First-principles data

According to GGA-PBEsol, MgBiS2Br (C2/m) has a Voigt–Reuss–Hill shear modulus of 25.74 GPa, a polycrystalline Young's modulus (Hill) of 64.52 GPa, a νH of 0.253, a polycrystalline longitudinal sound velocity of 3.797 km s⁻¹ and a polycrystalline transverse sound velocity of 2.183 km s⁻¹.
According to PET-OMat-S (machine-learned potential), BaPbRhGe2 (Fmm2) has a Voigt–Reuss–Hill shear modulus of 27.99 GPa, a polycrystalline Young's modulus (Hill) of 73.34 GPa, a νH of 0.310, a polycrystalline longitudinal sound velocity of 3.561 km s⁻¹, a polycrystalline transverse sound velocity of 1.867 km s⁻¹ and an elastic Debye temperature θD of 214.0 K.